Calculated properties

* TiGe2O6 in P-31m, #162: rigid-ion Morse (force field) VRH shear modulus G 130.9 GPa, modulus of elasticity (Hill average) 332.6 GPa, second-order elastic constant C11 456.9 GPa, second-order elastic constant C12 177.3 GPa, second-order elastic constant C13 135.6 GPa, second-order elastic constant C33 379.5 GPa
* Ba2SeH2 in P-3m1, #164: r2SCAN+D4 ΔHf -1.33 eV per atom
* ZrTiCl4F2 in I4/mmm, #139: PBEsol+SOC magnetic moment 0.24 μB per atom
* Hf2Co3Al in Cmmm, #65: PBEsol mean atomic volume 14.0 Å^3/atom
* ScGaAl3N5 in Imm2, #44: LDA harmonic mean of the directional hole effective masses 0.984 m_e
* YInSTe in R3m, #160: N12-SX theoretical minimum direct energy gap 2.921 eV, harmonic mean of the directional hole effective masses 0.363 m_e
* W2Nb4C5Si in P3m1, #156: HSE06 (remark: doubtful: it includes the strain energy of another functional's geometry) ΔHf -0.21 eV per atom
* Al2AsSb in P3m1: r2SCAN+rVV10 average electron effective mass 0.13 m_e
* 8H-ZnS in P6_3mc, #186, (10-10) plane strained biaxially by -2.4%: MACE-MPA-0 (machine-learned potential) E_strain 9.122 meV/atom, mean in-plane stress σ∥ (positive = tensile) -3.055 GPa
* Pt3S4Se2 in C2/m, #12: HSE06+D3(BJ) ΔHf -0.51 eV per atom
* Ge3Se4O2 in P1, #1, (010) plane strained biaxially by -2.4%: PET-OMAD-S (machine-learned potential) mean atomic volume 22.0 Å^3/atom
* Bi2In2S5O in P1, #1, (010) plane strained biaxially by -0.75%: PBEsol E_strain 0.717 meV/atom, mean in-plane stress σ∥ (positive = tensile) -0.671 GPa